compound  symmetry  case  method  defect formation energy [eV]
Mg2MnN2  C2/m  neutral Mg vacancy, Mg-rich  r2SCAN+rVV10  3.3
Sm$_{2}$CoHfO$_{6}$ (samarium cobalt hafnium oxide)  P2$_{1}$/c  neutral V$_{\mathrm{O}}$, under oxygen-rich conditions  r2SCAN+U+rVV10  6.7